Calculated properties

Hf10Ga3Sb3 (P-62m, #189) | r2SCAN | calculated band gap with spin-orbit coupling: 0.00 eV